Q: What does optPBE-vdW give for a neutral missing Ta atom (site 3 of 3) in orthorhombic Ta-Cr compound Ta5Cr (Cmmm, No. 65) (24-atom cell, Ta-rich) (remark: doubtful: it includes the strain energy of another functional's geometry)?
A: The formation enthalpy is 2.4 eV.

Task: estimate the HSE06 result for Co2Pt (Pnma) (remark: doubtful: it includes the strain energy of another functional's geometry).
Answer: enthalpy of formation -0.3 eV per atom

Q: What does r2SCAN+D3(BJ) give for monoclinic GaS (gallium monosulfide) (Cm, No. 8)?
A: The G_H is 22.83 GPa, the VRH-averaged elastic modulus E is 56.45 GPa and the Poisson's ratio (Hill) is 0.236.

Task: estimate the r2SCAN result for tetragonal Ni-Cu-Ag-Al compound Ni6CuAgAl4 (I4/mmm, No. 139).
Answer: speed of sound (shear waves, polycrystal) 2.899 km s⁻¹ and θ_D from elastic constants 424.1 K

Task: estimate the PBEsol result for the (001) surface of Mg2YPd (Cmcm) (12.4 Å film).
Answer: DOS within ~0.2 eV of E_F 0.504 states/eV per atom

Q: What does r2SCAN give for a (001)-oriented tetragonal Zr-Bi compound Zr8Bi surface (I4/mmm, No. 139) (6.3 Å film)?
A: The mean nearest-neighbour (NN) spacing is 3.079 Å, the z_max − z_min of the slab's atomic positions is 4.562 Å and the min. internuclear distance is 3.042 Å.

Task: estimate the HSE06 result for a Cl-for-F substitution in trigonal thallium manganese aluminum fluoride (TlMnAlF6) (P312, No. 149) (1 in 18).
Answer: unit-cell edge length a 5.424 Å, cell length c 6.151 Å, mean separation between the doped site and its nearest neighbour (NN) 2.480 Å and ΔV/V (per-atom volumes) 3.253 %

Task: estimate the r2SCAN result for the (100) surface of MgAgCu2 (I-4m2) (3.8 Å film).
Answer: E_surf 1.1 J/m²

Task: estimate the MACE-MPA-0 (machine-learned potential) result for the (100) face of orthorhombic calcium magnesium oxide (Ca2MgO3) (Immm, No. 71) (9.7 Å film).
Answer: E_surf 1.5 J/m²

Q: What does r2SCAN give for a neutral missing Ga atom in hexagonal Sc-Au-Ga compound ScAuGa (P6_3/mmc, No. 194) (36-atom cell)?
A: The mean outward relaxation of the nearest neighbours around the defect is -0.062 Å and the maximum host-atom displacement is 0.261 Å.

Task: estimate the MACE-MPA-0 (machine-learned potential) result for the (11-20) surface of CdInPSe (R3m) (4.2 Å film).
Answer: E_surf 0.3 J/m²

Q: What does r2SCAN give for the (11-20) face of rhombohedral yttrium selenide (Y3Se2) (R-3c, No. 167) (13.7 Å film)?
A: The WF is 2.7 eV.

Q: What does r2SCAN give for a neutral P vacancy (next to 2 Al and 2 In) in In3Al3P2Sb4 (P1) (24-atom cell, from the pure elements) (remark: doubtful)?
A: The formation enthalpy is 2.7 eV.

Q: What does PBEsol give for a neutral missing P atom (site 3 of 4) in tetragonal indium aluminum phosphide (InAl6P7) (I-4m2, No. 119) (28-atom cell, from the pure elements)?
A: The formation enthalpy is 3.9 eV.

Q: What does r2SCAN give for a neutral missing Y atom (next to 2 Al and 5 Ga) in orthorhombic Y-Ga-Al compound Y4Ga3Al (Pmm2, No. 25) (32-atom cell)?
A: The mean outward relaxation of the nearest neighbours around the defect is 0.046 Å and the maximum host-atom displacement is 0.187 Å.

Q: What does HSE06 give for a neutral H interstitial in Zr4GaSb (P4/mcc) (24-atom cell)?
A: The DOS within ~0.4 eV of E_F is 0.426 states/eV per atom.

Q: What does BEEF-vdW give for Sn substituting for In in Ca3Pt8In (R3m) (1 in 4)?
A: The DOS within ~0.4 eV of E_F is 0.487 states/eV per atom.

Task: estimate the vdW-DF2 result for Sr substituting for Ba in BaZnGa (P63/mmc) (1 in 8) (remark: doubtful: it includes the strain energy of another functional's geometry).
Answer: energy of substitution 0.0 eV

Q: What does MS-B86bl give for the (110) surface of V3W3N4 (P4mm) (6.1 Å film) (remark: doubtful: it includes the strain energy of another functional's geometry)?
A: The E_surf is 1.8 J/m².

Q: What does MS-B86bl give for the (100) surface of AuIn8 (I4/mmm) (9.8 Å film)?
A: The WF is 3.7 eV.

Q: What does BLYP give for monoclinic Sr-Y-Zn-Ga compound SrYZn2Ga2 (C2/m, No. 12)?
A: The DOS within ~0.4 eV of E_F is 0.394 states/eV per atom.

Q: What does PET-OMat-S+D3(BJ) (machine-learned potential) give for Ga5As4Sb (I-4)?
A: The incompressibility is 62 GPa.

Q: What does r2SCAN give for a (110)-oriented tetragonal Ti-Fe-Rh compound Ti5Fe4Rh surface (P4/mmm, No. 123) (4.2 Å film) (remark: doubtful)?
A: The WF is 4.2 eV.

Q: What does vdW-DF2 give for the (010) face of monoclinic calcium iron rhenium oxide (Ca2FeReO6) (P2_1/c, No. 14) (5.5 Å film) (remark: doubtful: it includes the strain energy of another functional's geometry)?
A: The E_surf is 0.9 J/m².

Task: estimate the HSE06 result for a (110)-oriented tetragonal Mn-Pd-Cu compound MnPd4Cu4 surface (I4/mmm, No. 139) (11.1 Å film).
Answer: net spin moment 0.5 μB per atom

Task: estimate the PBEsol result for an In-for-Cd substitution in chalcopyrite cadmium tin diarsenide (I-42d, No. 122) (12.5% In).
Answer: unit-cell edge length a 6.175 Å, cell length c 11.86 Å, average distance from the dopant site to its 4 nearest neighbors 2.669 Å and ΔV/V (per-atom volumes) 1.135 %

Task: estimate the BEEF-vdW result for tetragonal Sc4SiSe3 (I4/mmm, No. 139) (remark: doubtful: it includes the strain energy of another functional's geometry).
Answer: enthalpy of formation -1.4 eV per atom

Task: estimate the HSE06 result for trigonal thallium cobalt bismuth chloride (TlCoBiCl6) (P312, No. 149).
Answer: enthalpy of formation -1.1 eV per atom

Q: What does r2SCAN give for a neutral missing vanadium atom in tetragonal Sc-V-Al compound ScV4Al8 (I4/mmm, No. 139) (26-atom cell)?
A: The DOS within ~0.4 eV of E_F is 0.687 states/eV per atom.

Q: What does WC give for a (010)-oriented monoclinic Sr-Ca-Zn compound Sr4Ca3Zn2 surface (C2/m, No. 12) (4.2 Å film) (remark: doubtful)?
A: The DOS within ~0.2 eV of E_F is 0.610 states/eV per atom.

Task: estimate the r2SCAN+D3(BJ) result for a N-for-O substitution (site 2 of 2) in orthorhombic LuH2O2Cl (Pnma, No. 62) (6.25% N).
Answer: calculated largest gap near E_F 3.018 eV and calculated gap between the highest occupied and lowest unoccupied levels 1.794 eV

Task: estimate the r2SCAN+SOC result for a (100)-oriented monoclinic V-Mo compound V3Mo8 surface (C2/m, No. 12) (9.4 Å film).
Answer: DOS within ~0.2 eV of E_F 0.766 states/eV per atom